First-principles data

Calculations on Ti6PdSn (space group P-3) with optB86b-vdW (remark: doubtful: it includes the strain energy of another functional's geometry) yield a formation enthalpy of -0.4 eV/atom.